First-principles data

At the PW6B95-D3(BJ)//ωB97X-D3(BJ) level, the gas-phase GaF₃ + Si₂H₆ silylation product complex before separation into Ga(SiH₃)F₂ and SiH₃F (calculated as a singlet) (remark: not checked against measurements) shows a H(298 K) − ΣH(free reactants, 298 K) of -137.9 kJ/mol.

At the ωB97M-V//ωB97X-D3(BJ) level, the product complex of the gas-phase protolysis Cu(acac)2 + HI → Cu(acac)I + Hacac (doublet; Hacac: acetylacetone (enol), acac: acetylacetonate) (remark: not checked against measurements) shows a H(298 K) − ΣH(free reactants, 298 K) of -57.6 kJ/mol.

According to r²SCAN-D4//ωB97X-D3(BJ), an intermediate species in the vapor-phase oxidative addition Ni(PF₃)₃ + HI → NiHI(PF₃)₃ (on the singlet surface, new bonds made with the old ones still present) (remark: not checked against measurements) has a H(298 K) − ΣH(free reactants, 298 K) of -85.0 kJ/mol.

At the PW6B95-D3(BJ)//ωB97X-D3(BJ) level, the product complex of the gas-phase ligand exchange RuF5 + BH3 → RuHF4 + BH2F (quartet) (remark: not checked against measurements) shows a H(298 K) − ΣH(free reactants, 298 K) of -250.8 kJ/mol.

At the PBE0-D3(BJ)//ωB97X-D3(BJ) level, the reactant complex of the gas-phase ligand exchange Cu(hfac)(vtms) + AlH3 → CuH(vtms) + AlH2(hfac) (singlet; hfac: hexafluoroacetylacetonate, vtms: vinyltrimethylsilane, SiC5H12) (remark: not checked against measurements) shows a H(298 K) − ΣH(free reactants, 298 K) of -69.7 kJ/mol.

According to PW6B95-D3(BJ)//ωB97X-D3(BJ), the pre-reaction complex of the gas-phase insertion ZnCl₂ + SiF₂ → Zn(SiClF₂)Cl (calculated as a singlet) (remark: not checked against measurements) has a H(298 K) − ΣH(free reactants, 298 K) of -39.8 kJ/mol.

According to PW6B95-D3(BJ)//ωB97X-D3(BJ), the reactant complex of the gas-phase ligand exchange Ru(C2H5)Cp(CO)2 + AlCl3 → RuCpCl(CO)2 + Al(C2H5)Cl2 (calculated as a singlet) (remark: not checked against measurements) has a H(298 K) − ΣH(free reactants, 298 K) of -60.9 kJ/mol.

According to PBE0-D3(BJ)//ωB97X-D3(BJ), the product complex of the gas-phase ligand exchange Ti(CH3)2Cp2 + AlH3 → TiH(CH3)Cp2 + AlH2(CH3) (calculated as a singlet) (remark: not checked against measurements) has a H(298 K) − ΣH(free reactants, 298 K) of -129.4 kJ/mol.

At the ωB97M-V//ωB97X-D3(BJ) level, the product complex of the gas-phase silylation AlH(CH3)2 + Si2Cl6 → AlH(SiCl3)(CH3) + SiCl3CH3 (singlet) (remark: not checked against measurements) shows a H(298 K) − ΣH(free reactants, 298 K) of -78.0 kJ/mol.

At the PBE0-D3(BJ)//ωB97X-D3(BJ) level, the reactant complex of the gas-phase reaction MoO2Br2 + C6H5OH → MoO2(OC6H5)Br + HBr (singlet; second reactant: a molecular model of a phenolic hydroxyl; surface modeled: an oxidised carbon mask, or a resist) (remark: not checked against measurements) shows a H(298 K) − ΣH(free reactants, 298 K) of -27.1 kJ/mol.

At the PW6B95-D3(BJ)//ωB97X-D3(BJ) level, the reactant complex of the gas-phase reaction Si(CH3)2(N(CH3)2)2 + cyclo[NHSiH2NHSiH2] → Si(CH3)2(N(CH3)2)(cyclo[NSiH2NHSiH2]) + HN(CH3)2 (singlet; second reactant: a molecular model of a silazane ring of two Si; surface modeled: silicon nitride) (remark: not checked against measurements; a structure keeps a stray imaginary mode) shows a H(298 K) − ΣH(free reactants, 298 K) of -26.6 kJ/mol.

At the PW6B95-D3(BJ)//ωB97X-D3(BJ) level, the pre-reactive complex for Al(CH₃)₃ + Si(OCH₃)(OSiH₃)₃ → Al(OSi(OSiH₃)₃)(CH₃)₂ + C₂H₆ (gas phase) (singlet; second reactant: a molecular model of a methoxy group; surface modeled: silica) (remark: not checked against measurements) shows a H(298 K) − ΣH(free reactants, 298 K) of -82.2 kJ/mol.

According to PBE0-D3(BJ)//ωB97X-D3(BJ), the reactant complex of the gas-phase oxidative addition Rh(C2H4)(acac) + SiH2Cl2 → RhH(SiHCl2)(C2H4)(acac) (singlet; acac: acetylacetonate) (remark: not checked against measurements) has a H(298 K) − ΣH(free reactants, 298 K) of -80.9 kJ/mol.

According to ωB97M-V//ωB97X-D3(BJ), the reactant complex for MoOCl₄(g) + Si(OH)(OSiH₃)₃(g) → MoO(OSi(OSiH₃)₃)Cl₃(g) + HCl(g) (singlet; second reactant: a molecular model of a lone silanol; surface modeled: silica) (remark: not checked against measurements) has a H(298 K) − ΣH(free reactants, 298 K) of -71.2 kJ/mol.

According to ωB97M-V//ωB97X-D3(BJ), the reactant complex of the gas-phase oxidative addition PtCl2(CO) + NH3 → PtH(NH2)Cl2(CO) (singlet) (remark: not checked against measurements) has a H(298 K) − ΣH(free reactants, 298 K) of -205.4 kJ/mol.

At the r²SCAN-D4//ωB97X-D3(BJ) level, the reactant complex of the gas-phase ligand exchange Ru(C2H5)Cp(CO)2 + AlI3 → RuCpI(CO)2 + Al(C2H5)I2 (calculated as a singlet) (remark: not checked against measurements) shows a H(298 K) − ΣH(free reactants, 298 K) of -62.7 kJ/mol.

According to PBE0-D3(BJ)//ωB97X-D3(BJ), the pre-reaction complex of the gas-phase reaction HfI₄ + Si(CH₃)(OSiH₃)₃ → Hf(CH₃)I₃ + SiI(OSiH₃)₃ (singlet; second reactant: a molecular model of a methyl; surface modeled: a low-k organosilicate) (remark: not checked against measurements) has a H(298 K) − ΣH(free reactants, 298 K) of -32.8 kJ/mol.

According to r²SCAN-D4//ωB97X-D3(BJ), the reactant complex of the gas-phase ligand exchange RhCl(PF3)2 + Si2H6 → RhH(PF3)2 + SiH3SiH2Cl (singlet) (remark: not checked against measurements) has a H(298 K) − ΣH(free reactants, 298 K) of -95.8 kJ/mol.

According to ωB97M-V//ωB97X-D3(BJ), the reactant complex of the gas-phase abstraction Ni(dmap)2 + H → Ni(CH3N(CH3)CH2C(CH3)O)(dmap) + H2 (doublet; dmap: 1-dimethylamino-2-propoxide) (remark: not checked against measurements) has a H(298 K) − ΣH(free reactants, 298 K) of -84.0 kJ/mol.

At the PBE0-D3(BJ)//ωB97X-D3(BJ) level, the pre-reactive complex for gas-phase ligand exchange between Ta(CH₃)₃Cl₂ and Si₂H₆ to form TaH(CH₃)₂Cl₂ and CH₃SiH₂SiH₃ (calculated as a singlet) (remark: not checked against measurements) shows a H(298 K) − ΣH(free reactants, 298 K) of -9.2 kJ/mol.

According to r²SCAN-D4//ωB97X-D3(BJ), the W(OSiH₂OSiH₂OH)F₅···HF product complex formed from WF₆ and HOSiH₂OSiH₂OH in the gas phase (singlet; path: proton relay through the neighboring OH; second reactant: a molecular model of a pair of neighbouring silanols; surface modeled: silica) (remark: not checked against measurements) has a H(298 K) − ΣH(free reactants, 298 K) of -49.0 kJ/mol.

According to r²SCAN-D4//ωB97X-D3(BJ), an intermediate of the gas-phase ligand exchange Cu(Me-amd) + AlCl3 → CuCl + Al(Me-amd)Cl2 (singlet, with both the old and the new bonds; Me-amd: N,N'-dimethylacetamidinate) (remark: not checked against measurements) has a H(298 K) − ΣH(free reactants, 298 K) of -309.5 kJ/mol.

At the PW6B95-D3(BJ)//ωB97X-D3(BJ) level, the reactant complex of the gas-phase ligand exchange AlCl3 + Al(N(CH3)2)3 → Al(N(CH3)2)Cl2 + Al(N(CH3)2)2Cl (singlet) (remark: not checked against measurements) shows a H(298 K) − ΣH(free reactants, 298 K) of -48.5 kJ/mol.

At the PW6B95-D3(BJ)//ωB97X-D3(BJ) level, the product complex of the gas-phase reaction Si(CH3)3(NHSi(CH3)3) + Si(OH)2(OSiH3)2 → Si(CH3)3(OSi(OH)(OSiH3)2) + Si(CH3)3(NH2) (singlet; second reactant: a molecular model of a geminal silanol; surface modeled: silica) (remark: not checked against measurements) shows a H(298 K) − ΣH(free reactants, 298 K) of -103.5 kJ/mol.

At the ωB97M-V//ωB97X-D3(BJ) level, the complex of ScCl₂I with AlClI₂ formed when ScCl₃ and AlI₃ exchange ligands in the gas phase (calculated as a singlet) (remark: not checked against measurements) shows a H(298 K) − ΣH(free reactants, 298 K) of -154.3 kJ/mol.

At the r²SCAN-D4//ωB97X-D3(BJ) level, the reactant complex of the gas-phase abstraction Ir(EtCp)(chd) + OH → Ir(cyclo[C(CH2CH2)CHCHCHCH])(chd) + H2O (doublet; chd: 1,3-cyclohexadiene) (remark: not checked against measurements) shows a H(298 K) − ΣH(free reactants, 298 K) of -86.8 kJ/mol.

According to PBE0-D3(BJ)//ωB97X-D3(BJ), the pre-reactive complex for gas-phase ligand exchange between Nb(CH₃)₃Cl₂ and AlH₃ to form NbH(CH₃)₂Cl₂ and AlH₂(CH₃) (calculated as a singlet) (remark: not checked against measurements) has a H(298 K) − ΣH(free reactants, 298 K) of -108.6 kJ/mol.

At the PW6B95-D3(BJ)//ωB97X-D3(BJ) level, an intermediate of the gas-phase ligand exchange Rh(CH2CHCH2)3 + AlI3 → Rh(CH2CHCH2)2I + Al(CH2CHCH2)I2 (singlet, with both the old and the new bonds) (remark: not checked against measurements) shows a H(298 K) − ΣH(free reactants, 298 K) of -103.0 kJ/mol.

According to PBE0-D3(BJ)//ωB97X-D3(BJ), the product complex of the gas-phase protolysis CoCp(CO)2 + HCl → CoCl(CO)2 + CpH (calculated as a singlet) (remark: not checked against measurements) has a H(298 K) − ΣH(free reactants, 298 K) of 18.8 kJ/mol.

At the ωB97M-V//ωB97X-D3(BJ) level, an intermediate of the gas-phase ligand exchange NbF5 + Al(CH3)2Cl → NbClF4 + Al(CH3)2F (singlet, with both the old and the new bonds) (remark: not checked against measurements) shows a H(298 K) − ΣH(free reactants, 298 K) of -118.3 kJ/mol.

According to PBE0-D3(BJ)//ωB97X-D3(BJ), the product complex of the gas-phase silylation Rh(cod)Cp + SiH4 → Rh(SiH3)(cod) + CpH (singlet; cod: 1,5-cyclooctadiene) (remark: not checked against measurements) has a H(298 K) − ΣH(free reactants, 298 K) of 23.6 kJ/mol.

At the PW6B95-D3(BJ)//ωB97X-D3(BJ) level, the gas-phase adduct of PtCl₂(CO) with HI preceding oxidative addition to form PtHCl₂I(CO) (calculated as a singlet) (remark: not checked against measurements) shows a H(298 K) − ΣH(free reactants, 298 K) of -95.6 kJ/mol.